Simulation summary

- NbPdS2 in P63/mmc: r2SCAN Vzz(Nb) -8.09 ×10²¹ V/m², asymmetry parameter of the electric field gradient at Nb 0.00, magnitude of e²qQ/h at the Nb site 62.6 MHz, highest Nb NQR frequency 10.4 MHz, Vzz(S) 2.57 ×10²¹ V/m², asymmetry parameter of the electric field gradient at S 0.00
- Na2TlCl5 in Cmcm: r2SCAN+rVV10 mean Bader basin volume V_Bader of Na 9.6 Å³, mean Bader basin volume V_Bader of Tl 18.1 Å³, mean Bader basin volume V_Bader of Cl 34.4 Å³
- TaSe5 in Cmcm: r2SCAN+rVV10 density ρ 6.42 g cm⁻³
- SrZnCmRuO6 in Pc: r2SCAN shifted to the HSE06 gap calculated energy difference ΔE (absorption onset minus band gap) 0.09 eV, energy at which direct absorption first reaches 10 per micrometre 2.89 eV, direct optical absorption coefficient α at λ = 589 nm 0.00 per μm, maximum theoretical PV efficiency for a 0.5-micrometer-thick absorber (direct absorption only) 9.1 %
- orthorhombic YPtAu₂ intermetallic in Cmcm, orthorhombic: r2SCAN bandgap calculated with spin–orbit coupling (SOC) 0.00 eV
- C14H9LaN2O10 in P-1: r2SCAN+rVV10 effective mass of holes at an angle of 18° to [101] 5.5 m_0, effective mass of holes at an angle of 7° to [10−1] 7.2 m_0
- Li2FeBr4 in Cmmm: r2SCAN+U average electron effective mass 15.00 m_0
- NbV4Fe5 in P4/mmm: r2SCAN worst-axis ρ0λ 17.8 ×10⁻¹⁶ Ω m², current spin polarisation P 44 %